{"formula": "Cu-for-Ru substitution at the Σ9 (221)[11̄0] STGB of CsCl-type RuAl", "case": "one segregated atom for every 0.80 nm² of boundary", "xc": "DFT-r2SCAN", "remark": "not checked against measurements", "effect of solute on work of separation, per solute atom, Rice-Wang (positive = cohesion-enhancing, negative = embrittling), ground-state solute site on either fracture surface [eV]": -0.96, "ΔW_sep (solute at its lowest-energy fracture-surface site) [J m⁻²]": -0.19, "free surface segregation energy E_seg (bulk RuAl substitutional reference, solute in its lowest-energy site on either fracture surface, exothermic negative) [eV]": -1.15}
{"formula": "cubic RuTi", "sg": "Pm3̄m, cubic", "case": "[001](100) slip", "xc": "RPBE on r²SCAN geometries", "remark": "not checked against measurements", "unstable stacking energy, atoms relaxed only perpendicular to the fault plane [mJ/m²]": 2317}
{"formula": "single gas-phase pair of neutral Ni and As atoms", "case": "lowest state identified, atoms colliding head-on, vs. initial relative kinetic energy", "xc": "scalar-relativistic ωB97M-V", "remark": "not checked against measurements", "minimum approach distance at an energy of 1000 eV [angstrom]": 0.562, "minimum approach distance at an energy of 3000 eV [angstrom]": 0.3925}
{"formula": "interstitial oxygen in low-density amorphous InGaZnO₄ (5.53 g/cm³)", "case": "site that forms a peroxide in charge state 0, with one O bonded to Zn at 1.96 Å and In at 2.13 Å and the other to In at 2.18, 2.24 and 2.33 Å", "xc": "DFT-r2SCAN", "remark": "a learned potential made the glass; not checked against measurements, and a related check on crystals missed; a single hole may be bound too weakly; one site in one model; includes a lasting rearrangement of the glass", "(0/1-) level's depth below the conduction band minimum [eV]": 0.34, "(1-/2-) level's depth below the conduction band minimum [eV]": 0.94, "(0/1-) level relative to the valence band maximum [eV]": 1.06, "(1-/2-) level relative to the valence band maximum [eV]": 0.46}
{"formula": "the gas-phase ion-pair formation e⁻ + SiH(OSiH3) → Si(OSiH3)⁺ + H⁻ + e⁻", "xc": "B2GP-PLYP-D3(BJ)//ωB97X-D3(BJ)", "remark": "not checked against measurements", "thermochemical threshold at 0 K [eV]": 8.72}
{"formula": "initially bare InP(110), after adsorbing 2.7 Cl per nm²", "case": "1.47 nm² cell", "xc": "rev-vdW-DF2//r²SCAN+rVV10", "remark": "a rebuilt layer, which a real surface needn't reach; r2SCAN+rVV10 missed its lab check on level shifts", "vacuum-level shift ΔE_vac from the unmodified surface, with the slab-interior potential as reference [eV]": 0.71}
{"formula": "amorphous Si₃₆N₂₂C₂₈H₅₄ (SiCN:H, [H] = 39 at.%)", "case": "reaction Si-H + H2 → Si-H + H2 of one molecule with one Si-H bond, at one 1.49 Å bond picked for a low transition state, with the attacked Si bonded to 1 H, 2 N and 1 C, and the leaving H to 1 Si, at the transition state", "xc": "r²SCAN+rVV10", "remark": "the glass is a bond-switching model; other bonds change too", "net Bader charge of the silicon atom under attack [e]": 2.78, "AIM charge on the departing hydrogen atom [e]": 0.00, "Bader charge of the molecule-derived attacking H [e]": -0.67, "atoms-in-molecules (AIM) net charge of the transferred hydrogen [e]": -0.02}
{"formula": "extra Au atom on the Se side of free-standing Janus monolayer MoSSe in the 2H phase", "xc": "DFT-HSE06", "remark": "not checked against measurements", "binding energy of the free neutral atom to the sheet (positive if bound) [eV]": 0.44}
{"formula": "neutral complex [Au(C₂H₃O₂)(H₂O)] in water", "case": "linear, singlet, ligand bound by 1 carboxyl O; ligand, in any protonation state: acetate", "xc": "B3LYP-D4/C-PCM with no outer waters", "highest normal-mode frequency (harmonic) [1/cm]": 3778}
{"formula": "fourth transition state in the aqueous cleavage of the Si-N bond of Si(NH2)(OH)2-N(SiH3)2 (a cluster model of silicon nitride) by water (helped by H3PO4)", "case": "3 further explicit waters, etchant at 1 mol/L, associative path; at this point: Si-N breaks", "xc": "ωB97M-V/SMD//B3LYP-D4", "Si-N WBO (bond to leaving group)": 0.21, "IAO atomic charge at the Si centre [e]": 1.87, "leaving N atom charge (IAO) [e]": -1.14}
{"formula": "amorphous indium gallium zinc oxide with an atomic ratio of In:Ga:Zn = 2:1:1", "case": "O atom (bonded to 2 In, 1 Ga and 1 Zn; 3.76 Å from the defect) at interstitial H (charge -1; as H on metal; nearest metals Ga at 1.6 Å, In at 2.1 Å, Ga at 2.9 Å, Ga at 3.3 Å and Ga at 3.7 Å)", "xc": "HSE06 on r²SCAN geometries", "remark": "such values missed their lab check; a learned potential made the glass; usually not the lowest form at this charge; includes a lasting rearrangement of the glass", "C_Q(¹⁷O) [MHz]": -2.14}
{"formula": "gaseous Ti(C5Me5)Br3", "xc": "PBE0-D3(BJ)", "dipole moment of the molecule, μ [D]": 5.93, "E(HOMO) [eV]": -7.07, "calculated E_gap (HOMO-LUMO) [eV]": 4.49, "ZPE correction to the electronic energy [kJ/mol]": 595.2, "absolute entropy at 298 K (standard state) [J/(mol K)]": 601, "wavenumber of the strongest IR-active mode in the harmonic approximation [1/cm]": 353}
{"formula": "splitting of surface-bound HBr into bromine and hydrogen adatoms on the (110) face of molybdenum precovered with 8.0 nitrogen atoms per square nanometer", "case": "1.12 nm² surface supercell", "xc": "harmonic transition-state theory on rev-vdW-DF2", "remark": "this method missed its lab check on clean surfaces' barriers; the layer rearranges into a higher form than its reference, and a lower one may exist; the barrier may be far too high, as the top wasn't joined to the reactant; no saddle, as the path falls straight to the products", "base-10 logarithm of the forward reaction rate constant in s⁻¹ at 200 °C": 8.1, "base-10 logarithm of the forward reaction rate constant in s⁻¹ at 300 °C": 9.1, "base-10 logarithm of the forward reaction rate constant in s⁻¹ at 400 °C": 9.7, "log10 k_b (s⁻¹ per site, unit coverages) at 300 °C": -0.8}
{"formula": "SiCl₃I(a) → SiCl₃(a) + I(a) on the Si-terminated (112) face of the tetragonal polymorph of WSi₂", "xc": "harmonic transition-state theory on r²SCAN+rVV10//rev-vdW-DF2", "remark": "the same calculation in rev-vdW-DF2 missed its lab check on barriers", "base-10 logarithm of the forward reaction rate constant in s⁻¹ at 200 °C": 7.9, "base-10 logarithm of the forward reaction rate constant in s⁻¹ at 300 °C": 8.7, "base-10 logarithm of the forward reaction rate constant in s⁻¹ at 400 °C": 9.3, "log10 k_b (s⁻¹ per site, unit coverages) at 300 °C": -7.1, "reactive sticking coefficient at 300 °C (log10)": -3.7}
{"formula": "amorphous TiO₂ with 4.1 OH per 100 Å² of surface", "case": "reaction O-H* + MoO2Cl2 → O-MoO2Cl* + HCl at a full inhibitor layer of bis(dimethylamino)dimethylsilane (bound by SiMe2(NMe2)2 + H* → SiC4H12N* + C2H7N; 2.0 per nm²), 1.46 nm² periodic slab, gas held at 10 Pa", "xc": "transition-state theory on optB88-vdW//r²SCAN+rVV10", "remark": "not checked against measurements; one patch of a glass that a learned potential made; with estimated vibrations", "log₁₀ of the net reaction rate per surface site (s⁻¹) at 250 °C, side reactions ignored": -0.1, "log₁₀ of the net reaction rate per surface site (s⁻¹) at 400 °C, side reactions ignored": -0.1, "log₁₀ of the net reaction rate per surface site (s⁻¹) at 550 °C, side reactions ignored": 0.0}
{"formula": "gaseous Ti(NMe2)(OH)3", "case": "name: (dimethylamido)trihydroxotitanium", "xc": "ωB97M-V//ωB97X-D3(BJ)", "remark": "not checked against measurements", "vertical ionisation energy (VIE) [eV]": 8.38, "adiabatic ionization energy (AIE) [eV]": 7.49, "AEA [eV]": 0.52, "vertical photodetachment energy of the anion [eV]": 1.25}